Calculated properties

formula	space group	system	method	remark	result
diffusion of the interstitial N along the coincidence interface of Al3Sc(111) with N-terminated wurtzite AlN(000-1)	-	matched at 4:13 surface cells, rotated by 13.9°, AlN strained by 3.2% and 3.2%	RPBE	the same calculation in r2SCAN missed its lab check; an idealized interface	diffusion barrier along [10-1] 1.24 eV; diffusion barrier along [-12-1] 1.24 eV; lowest-direction migration energy relative to bulk 0.34 eV; migration barrier in the easiest direction minus the bulk's, plus the segregation energy -1.07 eV
bixbyite indium oxide	Ia-3	N–Ti complex (N_O–Ti_In), charge-state-specific ground-state geometry	DD-r²SCAN	the supercell may bias an open shell's anisotropy; not checked against measurements	algebraically smallest eigenvalue of P_ij, the elastic dipole tensor, in the +3 charge state with E_F at the valence-band edge (positive if the crystal expands) 0.8 eV; second-largest principal value of the elastic dipole tensor P_ij at q = +3 with the Fermi level at the valence band edge (positive sign for expansion) 3.3 eV; P_1 in the +3 charge state for E_F = E_v (elastic dipole principal values ordered P_1 ≥ P_2 ≥ P_3, positive for dilatation of the crystal) 7.3 eV
Si–N bond-breaking reaction between NH3 and Si(OH)3-NH2 (silicon nitride in the cluster approximation) under aqueous conditions	-	associative pathway, 3 additional explicit waters, etchant concentration 1 mol/L	DLPNO-CCSD(T)/CBS//B3LYP-D4 plus ωB97M-V/SMD solvation	this method missed its lab check	Gibbs free energy of the reactant complex relative to the separated reactants at 25 °C 16.5 kJ mol⁻¹; G(TS1) − G(separated reactants) for Si–N formation at 25 °C 54.6 kJ mol⁻¹; ΔG(separated reactants → intermediate adduct) at 25 °C 34.0 kJ mol⁻¹; ΔG(isolated reactants → transition state 2) for cleavage of the Si–N bond at 25 °C 55.5 kJ mol⁻¹; ΔG of the product complex vs. separated reactants (25 °C) 1.6 kJ mol⁻¹
amorphous gallium-zinc oxide (1:1 Ga:Zn)	-	O atom (bonded to 2 Ga and 2 Zn at 1.90 to 2.14 Å), pristine, quenched model 7	HSE06 on r²SCAN geometries	such values missed their lab check; a learned potential made the glass	C_Q(¹⁷O) 2.73 MHz
the reaction SiBr3N(CH3)2* → SiBr2N(CH3)2* + Br* on Mo/Si-terminated tetragonal MoSi2(110)	-	-	RPBE//rev-vdW-DF2	an adsorbate has partly split; further bonds break past the saddle	E_a from the adsorbed reactant 0.42 eV
ordered Hf0.5Zr0.5O2	Pc	C–W complex (C_O–W_Hf), polar orthorhombic phase, Hf and Zr in alternate (001) planes, charge -2, on the O site with 2 Hf at 2.13 to 2.25 Å and 2 Zr at 2.13 to 2.26 Å, atom: C with 1 W at 1.87 Å, 2 Zr at 2.19 to 2.26 Å and 1 Hf at 2.25 Å, part of the defect	HSE06 ΔSCF on r²SCAN geometries	such values missed their lab check	ΔE_B(C 1s) relative to C_O (q = -2) 1.05 eV
gaseous SeH(NCO)	-	name: hydrido(isocyanato)selenium	binary-encounter-Bethe (BEB) theory on G0W0 levels//ωB97X-D3(BJ)	this method missed its lab check	σ_max (total electron-impact ionization) 9.00 Å²
In on the Al site at the 180° domain boundary on the (21-30) plane in wurtzite AlN	-	IDB* inversion domain boundary, kinks every 2½ unit cells, wall step by motion of these kinks, defect charge 0, 1 defect per 123 Å² of wall	PBEsol on r²SCAN+rVV10 geometries	not checked against measurements	barrier to the wall stepping through the defect in the more favorable direction 1.279 eV; barrier to the wall stepping through the defect in the less favorable direction 1.287 eV; overall activation energy for the domain wall to cross the defect, easier direction 1.565 eV; overall migration barrier of the domain wall past the defect in the harder direction 1.574 eV; intrinsic domain-wall motion barrier (no defect) for the same wall area 1.397 eV
a (001) superlattice of rock-salt MgO and BeO	-	2 and 1 cation planes in turn, stress-free, space group Cm, pseudocubic axes a ≤ b, single domain at 0 K and fixed strain	PBEsol	not checked against measurements; the rock-salt cell is probably only metastable; functionals give different forms of the rock-salt cell; functionals disagree over twofold along one direction; functionals disagree on how polar it is; r2SCAN+rVV10 misses the rise in permittivity seen in real (Be,Mg)O films	smallest principal value of the zero-frequency dielectric tensor 7.80; middle principal value of the diagonalised static permittivity tensor 7.99; largest principal static dielectric constant 10.5
amorphous indium-gallium oxide (1:5 In:Ga)	-	O atom (bonded to 3 Ga; 2.73 Å from the defect) at an O vacancy (charge +2; the missing O was bonded to 4 Ga; nearest metals Ga at 2.1 Å, Ga at 2.3 Å, Ga at 2.4 Å, Ga at 2.7 Å and Ga at 3.1 Å)	r2SCAN	not checked against measurements; a learned potential made the glass; includes a lasting rearrangement of the glass; without the cell's charged background, about 0.2 eV higher per unit of positive charge; with the core hole its sign may differ	ΔE_B(O 1s, initial state) with respect to the pristine-film O average 0.34 eV; ΔE_B(O 1s, initial state) with respect to the same site in the defect-free cell 0.16 eV
amorphous indium-gallium oxide (3:1 In:Ga)	-	O atom (bonded to 2 In and 1 Ga; 3.73 Å from the defect) at interstitial H (charge +1; as a hydroxyl; nearest metals In at 2.7 Å, In at 2.7 Å, In at 2.8 Å, In at 2.9 Å and In at 3.0 Å)	r2SCAN	such values missed their lab check; a learned potential made the glass; includes a lasting rearrangement of the glass	C_Q(¹⁷O) 5.13 MHz; EFG tensor asymmetry 0.42
α-PbO2-type TiO2 with 2 In for Ti and 1 O vacancy in 16 formula units	-	lowest arrangement found, stress-free, space group P1	r²SCAN+rVV10	not checked against measurements; the α-PbO2-type cell's phonons weren't tested	average distance from Ti to its bonded neighbors 1.927 Å; Ti effective coordination number 5.3; average distance from In to its bonded neighbors 2.149 Å; In effective coordination number 5.8
Aurivillius-phase strontium bismuth tantalate	Cmc2_1	As substitutional on Ta, dopant-favourable growth limit, (Δμ_As, Δμ_Ta) = (-0.15, -5.87) eV with respect to the elements	r²SCAN with HSE06 band edges	not checked against measurements	formation energy E_f of the defect with charge 0 for a Fermi level at the top of the valence band 1.28 eV; formation energy E_f of the defect with charge -1 for a Fermi level at the top of the valence band 4.91 eV; formation energy E_f of the defect with charge -2 for a Fermi level at the top of the valence band 7.53 eV; midgap formation energy 1.28 eV
Si3H8 adsorbed on the Si-terminated Mo3Si(110) surface precovered with 8.9 Si atoms/nm²	-	cell cross-section 1.35 nm^2	RPBE//rev-vdW-DF2	the same calculation in rev-vdW-DF2 missed its lab check on clean surfaces	adsorption energy E_ads (negative = bound) 0.28 eV
loss of H⁺ and H2O from [Ca(C2H3O2)(H2O)6]⁺ to give [Ca(C2H3O2)(OH)(H2O)4] in water	-	ligand, in any protonation state: acetate	PBE0-D3(BJ)/SMD//B3LYP-D4 with no outer waters and a literature proton hydration energy	the same calculation in ωB97M-V/SMD missed its lab check; the method's mean absolute error on like measurements is 4.1 log units	acid ionization constant (pK_a) at 25 °C 16.5
van der Waals heterobilayer of ZnCl2 (CdI2 structure) on HfS2, antiparallel, in AbC AcB stacking	-	stacking order: bottom → top, anions: uppercase, in-plane lattices: strained to match	rev-vdW-DF2 with spin-orbit coupling	not checked against measurements	E_VBM(Γ) − E_vac (top side) -6.305 eV; fraction of the VBM probability density in layer 1 from the bottom 100 %; fraction of the VBM probability density in layer 2 from the bottom 0.00 %; CBM energy at the M point referenced to the top-surface vacuum level -5.289 eV; projected weight of the lowest-energy conduction band state on layer 1 from the bottom 100 %; projected weight of the lowest-energy conduction band state on layer 2 from the bottom 0.00 %
MgAl2O4 (magnesium aluminate)	Fd-3m	(111) face, spinel structure, 18.7 Å slab, relaxed in the 1×1 cell, a corrugated cut whose sides interlock by 0.65 Å, with Mg outermost on one side and O on the other, on the side cut with Mg outermost, for the Al atom 2.17 Å below the outermost atom	r2SCAN	may depend on the slab's thickness	outward relaxation relative to the bulk-terminated position -0.17 Å; lateral displacement relative to the bulk-terminated position 0.23 Å; Bader charge 2.48 e; shortest aluminum-oxygen distance 1.813 Å; magnetic moment on the atom 0.00 Bohr magnetons
α-Al2O3	R-3c	Pt on Al's site, charge 0, spin 1/2, about C1 symmetry, nucleus: O with 4 Al at 1.82 to 2.01 Å, 4.26 Å from the atom with the most spin	PBEsol on HSE06 geometries	the sign means little, as η is near 1	¹⁷O quadrupole coupling constant 2.01 MHz
Al3Zr (zirconium trialuminide)	I4/mmm	freestanding [100]-oriented nanowire, 0.81 nm in diameter,, D0₂₃ structure, 12 atoms per repeat unit, composition Al9Zr3	r2SCAN	magnetic here, unlike the bulk, perhaps spuriously; functionals differ widely on its moments; its moments gain little, and may vanish with more k-points	largest local magnetic moment on any atom 0.20 Bohr magnetons; minimum atomic magnetic moment m_min (negative when opposite to the largest moment) 0.00 Bohr magnetons; sum of local magnetic moments per 12-atom cell 0.67 Bohr magnetons
regular C-O bond near the SiO2/4H-SiC(1-100) interface	-	0.4 Å into the amorphous SiO2 from interface 1, total charge 0, reaction: C-O + H2 → C-H + H-O	r2SCAN	one path at one site in one model; may include a change elsewhere in the stack; not checked against measurements	ΔE_IS vs. neutral site + H2(g) 0.31 eV; transition-state energy, E_TS, with the bare neutral site and H2 in the gas phase as the energy zero 2.70 eV; final-state energy, E_FS, with the bare neutral site and H2 in the gas phase as the energy zero -1.28 eV
amorphous Ga-Zn oxide (Ga:Zn = 2:1)	-	Ga atom (bonded to 4 O; 3.08 Å from the defect) at interstitial H (charge -1; as H on metal; nearest metals Ga at 1.6 Å, Ga at 2.7 Å, Zn at 3.0 Å, Zn at 3.0 Å and Ga at 3.1 Å)	LAK on r²SCAN geometries	such values missed their lab check; a learned potential made the glass; usually not the lowest form at this charge	NQCC C_Q for Ga-71 -19.8 MHz
H2O2-mediated oxidation of the silicon model compound SiH(SiH3)2–H at the Si–H bond in aqueous solution	-	multistep oxidation in 1 M etchant with 4 extra explicit solvent waters	r²SCAN-D4/SMD//B3LYP-D4	this method missed its lab check; in ωB97M-V/SMD it lies below a neighboring minimum, so is no barrier from that side	ΔG(separated reactants → TS1) for Si-O formation with 2 H transfers at 25 °C 82.1 kJ mol⁻¹
CuCl (110)	-	reaction Cu* + NMe3(g) → Cu(NMe3)* at a top Cu atom (originally bonded to 3 Cl), 1.60 nm^2 surface supercell	r²SCAN+rVV10	not checked against measurements; the whole slab distorted, so it may not be the real surface	ligand-uptake reaction energy -1.04 eV
solution-phase reaction H2O2 + GeF(OH)(SiH3)2 → H2O + GeF(OH)(SiH3)(OSiH3) (solvent: water)	-	non-ionized species at 1 mol·L⁻¹ in pure water, solvent not modeled explicitly	DLPNO-CCSD(T)/CBS//B3LYP-D4 plus ωB97M-V/SMD solvation	checked against only a few measurements	reaction free energy at 25 °C -464.5 kJ mol⁻¹
tetragonal barium titanate	-	Mn substitutional on Ti	HSE06	the perfect host is probably unstable at 0 K; less sure for a partly filled d or f shell; a charge may not be stable; the host's gap is unsure; this method missed its lab check	E(-3/-2) - E_VBM 3.31 eV; E_CBM - E(-3/-2) 0.04 eV
zircon-type hafnium silicate	-	Ni hopping between interstitial positions, path: the lowest for long-range travel along one line, charge 0	HSE06	not checked against measurements	lowest principal value of the elastic dipole difference, saddle point minus orientation-averaged ground state (positive = expansive) -1.7 eV; ΔP_2 (ΔP_1 ≤ ΔP_2 ≤ ΔP_3), principal values of the saddle-point elastic dipole minus the orientation-averaged ground-state dipole, positive = expansive -1.2 eV; ΔP_max, largest principal elastic dipole of the transition state after subtracting the orientation-averaged ground-state dipole (positive for dilatation of the crystal) 2.2 eV
wurtzite aluminum nitride	-	Ge–Li complex (Ge_Al–Li_Al), q = -1	r2SCAN	-	average net Bader charge of 2 aluminum atoms at a distance of 3.4 Å from the defect centre 2.41 e; Al Bader charge (one atom, 3.8 Å from the defect center) 2.41 e; average net Bader charge of 2 aluminum atoms at a distance of 4.1 Å from the defect centre 2.41 e; average net Bader charge of 2 aluminum atoms at a distance of 4.4 Å from the defect centre 2.41 e
bare GaAs(110)	-	F atom (bonded to Ga of the surface) of reacted F2 (split into F (on As) and F (on Ga)), coverage 0.74 per nm²	PBEsol ΔSCF on r²SCAN+rVV10 geometries	its lab check passed, but had no case like this; other products may be lower	F 1s core-level binding energy (CLBE, from the surface's pre-adsorption vacuum level, aligned to one measured peak) 688.19 eV
gaseous RhCp(PMe3)	-	name: (cyclopentadienyl)(trimethylphosphine)rhodium	G0W0@ωB97X-D3(BJ)//ωB97X-D3(BJ)	not checked against measurements; a ground state's spin is unsure	E_B of occupied level 13 (numbered from the HOMO, degenerate levels grouped) 10.8 eV; E_B of occupied level 14 (numbered from the HOMO, degenerate levels grouped) 12.0 eV; E_B of occupied level 15 (numbered from the HOMO, degenerate levels grouped) 12.6 eV; E_B of occupied level 16 (numbered from the HOMO, degenerate levels grouped) 12.9 eV; E_B of occupied level 17 (numbered from the HOMO, degenerate levels grouped) 13.2 eV; E_B of occupied level 18 (numbered from the HOMO, degenerate levels grouped) 13.4 eV
Zn impurity at the coincidence interface of (111)-oriented Cu and (0001)-oriented Ti	-	lowest-energy site, 1 solute atom per 0.66 nm², 4:3 coincidence of surface unit cells, 30° in-plane rotation, Ti strained by -0.6% and -0.6%	r2SCAN	an idealized interface, with no sites tried inside the Ti	closest Zn-Cu separation at the solute atom 2.52 Å; volume of the Voronoi polyhedron around the Zn solute 11.8 Å3
monoclinic HfO2	P21/c	Al on Hf's site next to Al on Hf's site, net spin 1 μB at charge -1 and 0 μB at charge -2, in a metastable form at charge -2	HISS	one charge is never the lowest (negative U); such values missed their lab check	relaxation energy in charge state -1, from the equilibrium geometry of charge state -2 1.51 eV; relaxation energy in charge state -2, from the equilibrium geometry of charge state -1 2.13 eV
β-silicon nitride	-	Ge–Hf complex (Ge_Si–Hf_Si), total spin moment of 1 μB in the -1 charge state and 0 μB in the -2 charge state, with a metastable structure in the -1 charge state	HSE06	it has rearranged away from the named sites; one charge is never the lowest (negative U)	E(-2/-1) - E_VBM 2.92 eV; E_CBM - E(-2/-1) 2.84 eV